Simulation summary

| compound | symmetry | theory | magnetic moment per atom [μ_B/atom] |
|---|---|---|---|
| CdRhF6 | R-3 | r2SCAN | 0.12 |